Calculated properties

According to MACE-MPA-0 (machine-learned potential), the (010) surface plane of α′-Ga2S3 (space group Cc) (d_slab = 9.6 Å) has a surface energy of 0.42 J/m². At the SevenNet-0 (machine-learned potential) level, the (001) surface plane of F1 Rb1 (space group Fm-3m) (d_slab = 10.9 Å) shows a surface energy of 0.15 J/m². At the SevenNet-0 (machine-learned potential) level, the (001) surface of HfTi4N5 (space group Immm) (7.6 Å film) shows a surface energy of 2.46 J/m². At the PBEsol level, the (11-20) surface of GdY2N3 (space group P-3m1) (6.9 Å film) shows a surface energy of 2.07 J/m². According to SevenNet-l3i5 (machine-learned potential), the (001) surface plane of β-Ga2O3 (d_slab = 5.6 Å) has a surface energy of 0.67 J/m². According to PET-OMat-S (machine-learned potential), the (001) surface plane of Au2 Pd1 (space group Cmcm) (d_slab = 10.3 Å) has a surface energy of 1.12 J/m². According to PBEsol, the (0001) surface of hcp Mg (space group P63/mmc) (5.2 Å film) has a surface energy of 0.68 J/m². As measured, Mg (P63/mmc) has a mean surface energy of 0.79 J/m². At the PBEsol level, the (11-20) surface of ZnGeN2 (space group P3m1) (4.8 Å film) shows a surface energy of 1.40 J/m². At the PBEsol level, the (11-20) surface plane of Ca1 Cd2 P2 (space group P-3m1) (d_slab = 6.4 Å) shows a surface energy of 0.88 J/m². According to r2SCAN, the (010) surface plane of Ge1 O4 Ti1 (space group Cmmm) (d_slab = 16.1 Å) has a surface energy of 1.15 J/m². At the MACE-MPA-0 (machine-learned potential) level, the (110) surface plane of Nb1 O1 (space group Pm-3m) (d_slab = 4.0 Å) shows a surface energy of 2.37 J/m². At the SevenNet-l3i5 (machine-learned potential) level, the (110) surface plane of ordered RbBr0.5I0.5 (space group P4/mmm) (d_slab = 14.2 Å) shows a surface energy of 0.05 J/m². At the SevenNet-l3i5 (machine-learned potential) level, the (11-20) surface plane of Cd1 Mg1 O3 Zn1 (space group P3m1) (d_slab = 6.3 Å) shows a surface energy of 1.18 J/m². At the PBEsol level, the (110) surface plane of Bi1 I4 Li1 (space group Imma) (d_slab = 12.5 Å) shows a surface energy of 0.20 J/m². According to PBEsol, the (100) surface of GeSiO4 (space group Pmn21) (4.2 Å film) has a surface energy of 2.39 J/m². According to PBE, the (010) surface plane of Al1 As1 Ni2 (space group Pmc21) (d_slab = 11.4 Å) has a surface energy of 1.03 J/m². At the MACE-MPA-0 (machine-learned potential) level, the (11-20) surface plane of Ag1 Co1 (space group P-6m2) (d_slab = 5.3 Å) shows a surface energy of 0.93 J/m². At the PET-OMAD-S (machine-learned potential) level, the (11-20) surface plane of Pd1 Se1 Te1 (space group P3m1) (d_slab = 9.8 Å) shows a surface energy of 0.76 J/m². According to PBEsol, the (010) surface of AlB2N3 (space group Cc) (8.0 Å film) has a surface energy of 2.29 J/m². At the PET-MAD-S 1.6+D3(BJ) (machine-learned potential) level, the (010) surface plane of Sb2 Se1 Te2 (space group C2/m) (d_slab = 8.4 Å) shows a surface energy of 0.38 J/m². At the PBE level, the (11-20) surface of Al2CS (space group R3m) (3.5 Å film) shows a surface energy of 0.67 J/m². According to PBE, the (100) surface of TiPtSiGe (space group Pmn21) (7.3 Å film) has a surface energy of 1.48 J/m². At the PET-OMAD-S+D3(BJ) (machine-learned potential) level, the (11-20) surface plane of ordered GaP0.2As0.8 (space group R3m) (d_slab = 6.0 Å) shows a surface energy of 0.99 J/m². According to PET-OMat-S (machine-learned potential), the (110) surface plane of Heusler ZrCo2Sn (d_slab = 6.6 Å) has a surface energy of 1.53 J/m².